- rhombohedral AlF6Y (space group R-3): r2SCAN meta-GGA K0 11 GPa
- Mg8Ni3Mn2O13 (space group P-1), temperature: 300: Boltzmann equation in PET-OMat, on a structure that the potential relaxed and DFT didn't orientationally averaged κph at T = 300 K from the BTE with MLIP force constants 10.43 W/m·K, lattice thermal conductivity along the most conductive direction at 300 K from the Boltzmann transport equation with a machine-learned potential 11.27 W/m·K, smallest eigenvalue of κ_lat (ML potential, phonon BTE, T = 300 K) 9.78 W/m·K, ratio of κL along the most conductive direction to that along the least conductive at 300 K (Boltzmann transport, ML interatomic potential) 1.15, isotropic average of κl at 300 K in the absence of isotopic disorder (MLFF-based Boltzmann transport calculation) 10.61 W/m·K, phonon ⟨Γ/ω⟩ at 300 K (MLIP, BTE) 1.40 %